DFT results

orthorhombic samarium chromite, U: 5, valence: 3 | r²SCAN+U, with Sm³⁺ and U = 5 eV | r2SCAN+U bandgap with 4f electrons treated as valence 1.66 eV